* LiAsN<sub>2</sub> (I-42d): HSE06 (remark: doubtful) direction-averaged hole mass m<sub>h</sub> (harmonic mean) 1.498 m_0
* Mg2Cd3SSe4 (R3m), +0.75% biaxial strain in the (0001) plane: PBEsol calculated lowest direct bandgap 1.018 eV
* Cr-Cu-Pd compound CrCu<sub>2</sub>Pd (P4/mmm): PBEsol volume 12.9 A^3/atom
* AuAg (C2/m): HSEsol DOS within ~0.4 eV of E<sub>F</sub> 0.214 states/eV per atom
* AlB2-type zirconium diboride: r2SCAN ΔE<sub>f</sub> -1.07 eV/atom; vs lab value: formation enthalpy = -78 kcal/mol (hexagonal)
* Sr-Cu-Ag compound SrCu<sub>3</sub>Ag<sub>2</sub> (Imm2): PBEsol+D3(BJ) ΔE<sub>f</sub> 0.08 eV/atom
* Lu2CN2O2 (P-3m1): r2SCAN volume 13.1 A^3/atom
* Ti-Cu-Ag compound Ti<sub>2</sub>CuAg<sub>3</sub> (P-6m2), ε<sub>biax</sub> = +0.75% in the (11-20) plane: HSE03 calculated band gap E<sub>g</sub> 0.00 eV